ZrTaC2 (space group P4mm) (on the lattice of TiTaC2) was studied in HSE06, where its density of states within about 0.4 eV of the Fermi level equals 0.202 states/eV per atom.
Within mBEEF, Ni2PbO4 (space group Fd-3m) is found to have a density of states within about 0.4 eV of the Fermi level of 0.219 states/eV per atom, a spin polarisation near the Fermi level of 81.36 % and a largest spin moment on one atom of 1.621 μB.
Ge3Bi2Se2Te4 (space group R3m) was studied in optPBE-vdW, where its density of states within about 0.4 eV of the Fermi level equals 0.252 states/eV per atom.
Within PBEsol, NbW3 (space group P4/mmm) is found to have a density of states within about 0.4 eV of the Fermi level of 0.406 states/eV per atom.
Within r2SCAN, Al5InAs6 (space group P-31m) (-3% uniaxial strain along [1-100]) is found to have a density of states within about 0.4 eV of the Fermi level of 0.254 states/eV per atom, an energy relative to the unstrained cell of 5.605 meV/atom and a uniaxial stress, positive in tension of -2.990 GPa.
phi-AgIn2 (space group I4/mcm) was studied in LDA, where its density of states within about 0.4 eV of the Fermi level equals 0.405 states/eV per atom.
IrPt4 (space group I4/m) was studied in r2SCAN, where its density of states within about 0.4 eV of the Fermi level equals 1.334 states/eV per atom and its highest zone-centre vibration of the computed cell equals 192.0 cm⁻¹.
Within AM05, LiMg2Ir3Ni3Ga3 (space group Imm2) is found to have a density of states within about 0.4 eV of the Fermi level of 0.341 states/eV per atom.